Simulation summary

compound & symmetry & theory & total magnetic moment per atom [μB per atom] \\
\hline
CsGaC9SbTe & Cm, no. 8 & r2SCAN+rVV10 & 0.00 \\